Calculated properties

LaNbO3 in P-3, No. 147 | r²SCAN | calculated density: 6.29 g/cc | decomposition energy (negative if stable): 73 meV atom⁻¹ | cohesive energy per atom: 6.94 eV/atom | DOS(EF): 0.07 per eV per atom
NaCdOF in P4/mmm, No. 123 | r²SCAN+rVV10 | calculated density: 5.62 g/cc | decomposition energy (negative if stable): 88 meV atom⁻¹ | cohesive energy per atom: 3.61 eV/atom
diphosphorus triselenide in P2_1/c, No. 14 | r²SCAN+rVV10 | calculated density: 3.93 g/cc | decomposition energy (negative if stable): -2 meV atom⁻¹ | cohesive energy per atom: 3.11 eV/atom
K8MnGa4Al3O16(OH)4 in P1, No. 1 | r²SCAN | calculated density: 2.95 g/cc | decomposition energy (negative if stable): 33 meV atom⁻¹ | cohesive energy per atom: 4.48 eV/atom
MnTaN in P4/nmm, No. 129 | r²SCAN | calculated density: 11.94 g/cc | decomposition energy (negative if stable): 130 meV atom⁻¹ | cohesive energy per atom: 6.10 eV/atom | DOS(EF): 0.47 per eV per atom
Zn3Sc2N4 in P4/mmm | r²SCAN | calculated density: 4.60 g/cc | decomposition energy (negative if stable): 261 meV atom⁻¹ | cohesive energy per atom: 4.24 eV/atom
KMoO2 in R-3m, No. 166 | r²SCAN+U | calculated density: 5.03 g/cc | decomposition energy (negative if stable): 5 meV atom⁻¹
CuZn2O3 in Pm, No. 6 | r²SCAN | calculated density: 5.87 g/cc | decomposition energy (negative if stable): 36 meV atom⁻¹ | cohesive energy per atom: 3.87 eV/atom
Ta3Mo3C in Fd-3m, No. 227 | r²SCAN | calculated density: 13.03 g/cc | decomposition energy (negative if stable): 146 meV atom⁻¹ | cohesive energy per atom: 7.14 eV/atom | DOS(EF): 0.51 per eV per atom
BaGa2GeTe5 in Pc | r²SCAN | calculated density: 5.27 g/cc | decomposition energy (negative if stable): 44 meV atom⁻¹ | cohesive energy per atom: 3.26 eV/atom
CsSbTe2 in R-3m, No. 166 | r²SCAN+rVV10 | calculated density: 5.45 g/cc | decomposition energy (negative if stable): 22 meV atom⁻¹ | cohesive energy per atom: 2.77 eV/atom
LiV8O12 in Cc, No. 9 | r²SCAN+U | calculated density: 4.51 g/cc | decomposition energy (negative if stable): 16 meV atom⁻¹
CaMn2Co5 in R3m, No. 160 | r²SCAN | calculated density: 5.95 g/cc | decomposition energy (negative if stable): 67 meV atom⁻¹ | cohesive energy per atom: 4.07 eV/atom | DOS(EF): 0.40 per eV per atom
Ti2GeO5 in Pbca | r²SCAN+U | calculated density: 4.29 g/cc | decomposition energy (negative if stable): 34 meV atom⁻¹
La2SnO4 in P2_1/c, No. 14 | r²SCAN+rVV10 | calculated density: 6.04 g/cc | decomposition energy (negative if stable): 123 meV atom⁻¹ | cohesive energy per atom: 6.34 eV/atom
ScZr3N5 in Cm, no spin | r²SCAN | calculated density: 5.44 g/cc | cohesive energy per atom: 6.87 eV/atom